DFT results

* trigonal Hf₅O₁₂Rb₄ [P3̄m1]: r2SCAN volume 14.7 Å³/atom
* triclinic GeHg₃O₄ [P1]: r²SCAN+rVV10 volume 17.1 Å³/atom
* monoclinic AgInS₃Zn [Cm]: r²SCAN+rVV10 volume 22.5 Å³/atom
* Ba3LaTl4 [P4/mmm]: r2SCAN volume 36.7 Å³/atom
* orthorhombic AsBaPd₃ [Imma]: r2SCAN volume 21.8 Å³/atom
* cubic AlTa₃ [Pm3̄n]: revTPSS volume 17.1 Å³/atom
* orthorhombic BeLa₂O₄ [Pnma]: r2SCAN volume 15.2 Å³/atom
* triclinic Al₃GaO₆ [P1̄]: r2SCAN volume 9.6 Å³/atom